{"formula": "monoclinic Ba2BiTaO6", "xc": "r2SCAN", "lattice constant a [Å]": 10.46, "unit-cell edge length b [Å]": 6.045, "length of lattice vector c [Å]": 6.110, "density ρ [g/cm3]": 8.009, "nearest-neighbor distance averaged over all atoms [Å]": 2.171, "lattice angle β of the conventional cell [degrees]": 125.3}
{"formula": "SrCaGe2Se4", "sg": "P2/m", "case": "+1.2% biaxial strain in the (001) plane", "xc": "r2SCAN", "lattice constant a [Å]": 7.310, "unit-cell edge length b [Å]": 4.218, "length of lattice vector c [Å]": 7.185, "density ρ [g/cm3]": 4.691, "nearest-neighbor distance averaged over all atoms [Å]": 2.916, "d_min(Ca–first shell) [Å]": 2.991}